Computed values

According to r2SCAN, Al$_8$Ir$_2$Ti (Immm, No. 71) (remark: doubtful: the average over energy may be far from the value at the Fermi level itself, and can even change the other way) has a density of states within about 0.4 eV of the Fermi level of 0.319 states/eV per atom.
According to BEEF-vdW, VTi$_3$Si$_8$ (C2, No. 5) has a density of states within about 0.4 eV of the Fermi level of 0.394 states/eV per atom.